CuZr2As2 (P63/mmc) was studied in PBEsol, where its volume equals 17.5 Å3/atom. Within PET-OMat-S (machine-learned potential), Al2Cr3ZrC2 (P3m1) (remark: without LO-TO splitting) is found to have a highest-frequency Γ mode without LO–TO splitting of 634 1/cm. Within r2SCAN, Y3In5 (Cmmm) is found to have a D_calc of 6.807 g/cm³, an average distance from each atom to its closest neighbor of 3.217 Å, an a-axis length of 9.145 Å, a b of 9.468 Å, a c lattice constant of 4.738 Å and a ⟨d⟩ from the Y site to its 12 NNs of 3.323 Å. InTi4C2O (P-6m2) was studied in MACE-MPA-0 (machine-learned potential) (remark: without LO-TO splitting), where its highest-frequency Γ mode without LO–TO splitting equals 519 1/cm.